{"formula": "Ca3Mg5Si8O24", "sg": "P1", "xc": "DFT-HSE06", "crystal density [g/cm3]": 3.21, "E_hull (compound itself excluded from the hull) [meV per atom]": 9}
{"formula": "AlMnS7Sm3", "sg": "P6_3", "xc": "DFT-r2SCAN", "crystal density [g/cm3]": 4.86, "E_hull (compound itself excluded from the hull) [meV per atom]": -4}
{"formula": "C5Zr6", "sg": "C2/m", "xc": "DFT-r2SCAN", "crystal density [g/cm3]": 6.39, "E_hull (compound itself excluded from the hull) [meV per atom]": -15, "cohesive energy [eV/atom]": 7.54, "electronic density of states at the Fermi level N(EF) [per eV per atom]": 0.23}
{"formula": "Cu7Ni", "sg": "Fm-3m", "xc": "DFT-r2SCAN", "crystal density [g/cm3]": 9.27, "E_hull (compound itself excluded from the hull) [meV per atom]": 6, "cohesive energy [eV/atom]": 3.98, "electronic density of states at the Fermi level N(EF) [per eV per atom]": 0.30}
{"formula": "MnP-type PtGe", "sg": "Pnma", "xc": "DFT-r2SCAN", "crystal density [g/cm3]": 13.54, "E_hull (compound itself excluded from the hull) [meV per atom]": -32, "cohesive energy [eV/atom]": 5.25, "electronic density of states at the Fermi level N(EF) [per eV per atom]": 0.24}
{"formula": "Bi3InTe4", "sg": "R-3m", "xc": "r2SCAN+rVV10", "crystal density [g/cm3]": 7.77, "E_hull (compound itself excluded from the hull) [meV per atom]": 32, "cohesive energy [eV/atom]": 2.79, "electronic density of states at the Fermi level N(EF) [per eV per atom]": 0.55}
{"formula": "PbTi2O6", "sg": "Pbcn", "xc": "DFT-r2SCAN", "crystal density [g/cm3]": 6.54, "E_hull (compound itself excluded from the hull) [meV per atom]": 13, "cohesive energy [eV/atom]": 5.77}
{"formula": "defect chalcopyrite Ga2Te4Zn", "sg": "I-4", "xc": "DFT-r2SCAN", "crystal density [g/cm3]": 5.50, "E_hull (compound itself excluded from the hull) [meV per atom]": -16, "lab value": "density = 5.67 g/cm³ (defect chalcopyrite, structure type marked uncertain)"}
{"formula": "ZrSnF6", "sg": "Cmme", "xc": "r2SCAN+rVV10", "crystal density [g/cm3]": 4.88, "E_hull (compound itself excluded from the hull) [meV per atom]": 7, "cohesive energy [eV/atom]": 5.31, "lab value": "ZrSnF6 (phase not stated): density = 4.21 g/cm³ (298 K)"}
{"formula": "Ge3O8Sr2", "sg": "C2/m", "xc": "DFT-r2SCAN", "crystal density [g/cm3]": 5.27, "E_hull (compound itself excluded from the hull) [meV per atom]": 51, "cohesive energy [eV/atom]": 5.23}
{"formula": "BaMnS2", "sg": "Pnma", "xc": "r2SCAN+rVV10", "crystal density [g/cm3]": 4.26, "E_hull (compound itself excluded from the hull) [meV per atom]": -13, "cohesive energy [eV/atom]": 4.77, "lab value": "density = 4.19 g/cm³ (SrZnO2 type, X-ray diffraction)"}
{"formula": "CaP2Pd4", "sg": "P4_2/mnm", "xc": "DFT-r2SCAN", "crystal density [g/cm3]": 7.80, "E_hull (compound itself excluded from the hull) [meV per atom]": 36, "cohesive energy [eV/atom]": 4.39, "electronic density of states at the Fermi level N(EF) [per eV per atom]": 0.53}